Simulation summary

| crystal | symmetry | system | theory | calculated band gap E<sub>g</sub> [eV] |
|---|---|---|---|---|
| ordered AgIn<sub>0.5</sub>Ga<sub>0.5</sub>S<sub>2</sub> | P-3m1 | - | HSEsol | 1.76 |
| ZnPbSe<sub>2</sub> | P4/mmm | at the lattice parameters of PbCdSe<sub>2</sub> | MS-B86bl | 0.00 |